With PBEsol, we obtain for a single bismuth adatom at an A-type step, with its square microfacet, on Ru(0001) (remark: the same calculation in r2SCAN+rVV10 missed its lab check on metal adatoms) an adsorption energy at the step foot, relative to the free atom (negative = bound) of -5.517 eV.
With RPBE, we obtain for a Zn monomer at a close-packed step on Ag(100) (remark: the same calculation in r2SCAN+rVV10 missed its lab check on metal adatoms) an adsorption energy at the step foot, relative to the free atom (negative = bound) of -0.725 eV.
Calculations on a Fe monomer at a close-packed step on Cu(100) with RPBE (remark: the same calculation in r2SCAN+rVV10 missed its lab check on metal adatoms) yield an adsorption energy at the step foot, relative to the free atom (negative = bound) of -2.934 eV.